formula, symmetry, case, functional, remark, net spin moment [μB per atom]
FePdNi, P-6m2, -, r2SCAN+rVV10, -, 1.33
Sr2CaRuO6, I4/m, -, PBEsol, -, 0.20
Mg2MnIBr5, Cm, spins alternating (010) planes, HSE06, -, 0.00
AgMnInTe3, Cm, spins parallel, r2SCAN, -, 0.83
Cr3Co, "Pm-3n, #223", -, HSEsol, -, 0.74
VZrPtS6, "P3m1, #156", on the lattice of HfZrPtS6, LDA, -, 0.12
W3VCrN5, "R3m, #160", -, PBEsol, not the ground state, 0.29
CdRhF6, "P-31c, #163", -, r2SCAN, -, 0.12